Q: What does DFT-PBEsol give for stannite SnHgCu$_{2}$S$_{4}$ (uniaxially strained by -4.5% along [100])?
A: The average volume per atom is 20.8 A^3/atom.